substitutional C at the O site with added H near the interface between amorphous Al2O3 and bixbyite In2O3(001), depth into In2O3 (bixbyite) from interface 1: 2.5 Å / TASK (remark: one site in one model; shallow levels aren't counted; the passivant doesn't stay bonded at the defect; includes a wider rearrangement of the stack; its depth differs with its charge) / equilibrium charge state (EF at the VBM of bixbyite-phase In2O3): 7 e / thermodynamically stable charge state q at EF = Ec of bixbyite In2O3: -1 e